O vacancy with added H near the interface of SiO2 on Si0.75Ge0.25(001) strained to Si, 5.6 Å into the a-SiO2 from interface 1 | DFT (r2SCAN) (remark: one site in one model; the same calculation in HSE06 missed its lab check) | thermodynamic charge-state transition energy (+1/0) from the valence band top of Si0.75Ge0.25 0.18 eV
single interstitial Sn atom in a-TiO2, EF = Eg/2 above the VBM | HSE06 on r2SCAN geometries (remark: not checked against measurements; a learned potential made the glass) | energetically favoured charge state 4 e
Ge(100)-(2×1) with coadsorbed OH and H (one pair per dimer, all OH along one edge of the dimer row), those unreacted Ge-H bonds that were held in place (4 per cell) around the step O-H* + Hf(NEtMe)4 → O-Hf(NEtMe)3* + HNEtMe, 1.3 nm² supercell | finite-field PBEsol (remark: not checked against measurements; the product may have lower forms; each bond is taken as a local mode) | total IR intensity of their stretching modes after the reaction step (electric field normal to the surface) 55 km/mol
HfSiO4 (I41/amd), Ni on Hf's site, net spin 3 μB at charge +1 and 2 μB at charge 0 | DD-r2SCAN | mass-weighted displacement ΔQ between charge states +1 and 0 1.89 amu^½ Å | largest shift in atomic position between the relaxed +1 and 0 charge states 0.12 Å
monoclinic hafnia, Ti-F pair (TiHf–FO), charge 0, spin 1/2, on the O site with 3 Hf at a mean 2.08 Å, about C1 symmetry, nucleus: O with 1 Ti at 2.10 Å and 3 Hf at 2.13 to 2.23 Å, 2.1 Å from the atom with the most spin | hybrid DFT (HSE06) | isotropic ¹⁷O HFCC 2.63 MHz | ¹⁷O anisotropic hfi parameter (A∥ − a)/2 -2.11 MHz | oxygen-17 quadrupole coupling constant (QCC) -0.99 MHz | quadrupole asymmetry parameter 0.83 | atomic spin population (Voronoi partitioning) 0.015 electrons | p-orbital spin population in the atom's PAW sphere 0.002 electrons
ZnEt2 adsorbed on bare 4H-SiC(11-20), coverage 0.93 per nm², reacted: split into ZnC2H5 (on C and Si) and C2H5 (on Si), 1 Zn-C bond opened | r2SCAN+rVV10 (remark: this method missed its lab check; other products may be lower) | adsorption energy with surface reaction, referenced to the gas-phase molecule (exothermic negative) -3.57 eV
Al(CH3)3Cl* → Al(CH3)2Cl* + CH3* on Al-terminated Ni2Al3(10-11) | harmonic transition-state theory on RPBE//rev-vdW-DF2 (remark: no saddle, as the path falls straight to the products) | log10(kf/s⁻¹) at 200 °C 5.3 | log10(kf/s⁻¹) at 300 °C 6.3 | log10(kf/s⁻¹) at 400 °C 7.0 | log10 of the backward rate constant in site⁻¹ s⁻¹ at 300 °C and unit coverages 0.1
wurtzite GaN (P63mc), Li on Ga's site next to Mg on Ga's site, net spin 2 μB at charge -1 and 1 μB at charge -2 | DFT (r2SCAN) (remark: the pair isn't bound at some charges) | mass-weighted displacement ΔQ between charge states -1 and -2 0.75 amu^½ Å | largest shift in atomic position between the relaxed -1 and -2 charge states 0.07 Å
MoF6 + SiH3 → MoF5 + SiH3F reaction with all species adsorbed on Si-terminated Mo5Si3(110) | RPBE//rev-vdW-DF2 (remark: a lower path, on which other bonds change too, may exist; further bonds break past the saddle) | activation barrier with respect to the separately adsorbed reactants 1.47 eV
Mo (molybdenum) (Im-3m), Ir dissolved | optB86b-vdW on r2SCAN geometries (remark: the same calculation in r2SCAN missed its lab check on differences between solutes) | equilibrium Ea for diffusion via vacancies, from the ground-state site 3.49 eV
Er-doped polar orthorhombic Hf0.5Zr0.5O2 (Pca2₁) with Er on 6.25% of cation sites and charge-compensating vacancies on 1.56% of O sites, in-plane lattice fixed to the polar phase's (001) plane at +2% biaxial strain, most stable orientation of this phase, one Hf15Zr15Er2O63 special quasirandom structure | r2SCAN+rVV10 (remark: not checked against measurements; 4f levels left out) | calculated bandgap energy (counting any defect levels) 3.82 eV
amorphous In-Ga-O with In:Ga = 1:1, O atom (neighbours Ga at 1.88 Å (which has 4 O), Ga at 1.93 Å (4 O), Ga at 1.95 Å (4 O); 2.36 Å from the defect) at an O vacancy holding one H (charge +1; as H on metal; the missing O was bonded to 2 In and 2 Ga; nearest metals Ga at 2.1 Å, In at 2.2 Å, Ga at 2.4 Å, In at 2.9 Å and In at 3.4 Å) | HSE06 on r2SCAN geometries (remark: such values missed their lab check; a learned potential made the glass; the structure isn't a minimum in HSE06) | oxygen-17 quadrupolar coupling C_Q 6.94 MHz | η (EFG) 0.24
m-zirconium dioxide, Mn substitutional on Zr (MnZr), charge +2, spin 1/2, about C1 symmetry, nucleus: O with 3 Zr at 2.16 to 2.23 Å, 2.96 Å from the atom with the most spin | hybrid DFT (HSE06) (remark: the ground state is unsure; may be spin-contaminated) | oxygen-17 hyperfine interaction tensor eigenvalue closest to zero -70.5 MHz | principal component of A(¹⁷O) with the second-largest magnitude -71.5 MHz | principal component of A(¹⁷O) with the largest absolute value 289 MHz | core spin-polarisation contribution to A_iso(¹⁷O) -104 MHz
free-standing Hf0.5Zr0.5O2 slab (parent phase: tetragonal P42/nmc, orientation: (100), cation layers: 8), Miller indices referred to a 3.6 × 3.6 × 5.2 Å cell, alternating Hf and Zr planes, 3 HCl adsorbed per 37 Å² cell on each surface | PBEsol on r2SCAN+rVV10 geometries (remark: not checked against measurements) | E_surf (mean of both faces, relative to the crystal and free HCl at 0 K) -0.45 J m⁻² | energy above the monoclinic bulk (space group P21/c), with HCl referenced to the free molecule at 0 K -24.4 meV per cation | polymorph energy of the bulk from which the slab was cut, measured from the monoclinic (P21/c) bulk 106.7 meV per cation
bare anatase TiO2(101), ordered monolayer of the carboxylic acid C12H25NO2 (R-COOH → RCOO* + H*, R = 11-aminoundecyl, H* on a surface anion), 2.58 molecules per nm², 1 per cell | BEEF-vdW on rev-vdW-DF2 geometries (remark: this kind of calculation missed its lab check; such changes were mostly too negative) | coating-induced vacuum level shift without band bending -1.25 eV
bare Cu(100), ordered monolayer of the thiol C7H8S (R-SH → RS* + ½ H2, R = benzyl), 3.94 molecules per nm², 2 per cell | rev-vdW-DF2 (remark: this kind of calculation missed its lab check; without the metal adatoms that real thiolates bind; such tilts were far too large) | mean chain tilt from the substrate normal 55 degrees
Sn(N(CH3)2)4(g) + HCOOH(g) → Sn(N(CH3)2)3(HCOO)(g) + HN(CH3)2(g) | ωB97M-V//ωB97X-D3(BJ) | reaction enthalpy ΔHr (298 K) -63.6 kJ/mol | reaction Gibbs energy ΔrG at 100 °C and 1 bar -69.3 kJ/mol | reaction Gibbs energy ΔrG at 200 °C and 1 bar -71.2 kJ/mol | reaction Gibbs energy ΔrG at 300 °C and 1 bar -73.1 kJ/mol | reaction Gibbs energy ΔrG at 400 °C and 1 bar -75.1 kJ/mol
reaction Rh(MeCp)(chd)* → Rh(cyclo[CH2CHCHCHCHCH])(MeCp)* + H* on Rh(100), chd: 1,3-cyclohexadiene | harmonic transition-state theory on r2SCAN+rVV10//rev-vdW-DF2 (remark: the same calculation in rev-vdW-DF2 missed its lab check on barriers; a bond is so stretched that an adsorbate may be little more than its pieces; a lower path, on which other bonds change too, may exist) | log10 of the backward rate constant in site⁻¹ s⁻¹ at 300 °C and unit coverages -24.1
amorphous oxide with a metal composition of In:Ga:Zn = 2:3:1, O atom (bonded to 3 Ga; 3.14 Å from the defect) at interstitial H (charge -1; as a hydroxyl; nearest metals In at 2.6 Å, Ga at 2.8 Å, In at 2.9 Å, Ga at 3.0 Å and In at 3.1 Å) | HSE06 on r2SCAN geometries (remark: such values missed their lab check; a learned potential made the glass; metals trap two of the electrons, and in HSE06 such forms are almost never as stable as charge +1; includes a lasting rearrangement of the glass) | oxygen-17 quadrupolar coupling C_Q 4.74 MHz
amorphous In-Zn-O with In:Zn = 5:1, O atom (bonded to 3 In; 2.17 Å from the defect) at interstitial H (charge +1; as a hydroxyl; nearest metals Zn at 2.4 Å, In at 2.7 Å, In at 2.8 Å, In at 3.0 Å and In at 3.5 Å) | HSE06 on r2SCAN geometries (remark: such values missed their lab check; a learned potential made the glass) | oxygen-17 quadrupolar coupling C_Q 5.23 MHz
Cl loss from MoOCl4* to give MoOCl3* and Cl* on the Si-terminated (110) facet of Mo3Si already carrying 8.9 Si adatoms per nm², 1.35 nm² surface supercell | RPBE//rev-vdW-DF2 (remark: an adsorbed state may be short-lived; it may split as it lands; no saddle, as the path falls straight to the products; the top lies below the separated reactants or products) | barrier along the proposed path, relative to the adsorbed reactant -0.71 eV
bare alpha-Al2O3(0001), etch step CH3Cl(g) → CH3 (on 1 O) + Cl (on 1 Al), with the surface's O-Al and O-Al formed (CH3Cl breaking its C-Cl bond), surface unit cell of 1.37 nm² | RPBE//r2SCAN+rVV10 (remark: not checked against measurements) | intrinsic barrier from the adsorbed state 1.26 eV | ETS relative to the separated reactants 0.91 eV | Eb,rev 1.94 eV
β-Si3N4(10-10) with 4.5 NH2/nm² and 4.5 NH/nm², band of the Hf-Cl stretch of Cl bonded to Hf (mixed with the wag of NH2 bonded to Si; the higher in wavenumber of 2 such; 2 modes per cell) at the reacting site after the step N-H* + HfCl4 → N-HfCl3* + HCl, 1.3 nm² supercell | DFT (PBEsol) (remark: such values missed their lab check in r2SCAN+rVV10; the product may have lower forms; less sure, as it couples to atoms that were held) | intensity-weighted band center in the harmonic approximation 381 cm⁻¹
BF3 adsorbed on an α-cristobalite SiO2(101) slab carrying 4.9 F per nm², molecular adsorption, coverage 0.61 nm⁻² | r2SCAN+rVV10 | energy cost of deforming the surface to its adsorbed geometry 0.01 eV | molecular deformation energy on adsorption 0.00 eV | interaction energy (E_int) of the distorted fragments, adsorbate and surface -0.31 eV | non-local dispersion part of the adsorption energy -0.14 eV | ZPE change on adsorption 0.02 eV | highest harmonic ν̃ of the adsorbate 1473 cm⁻¹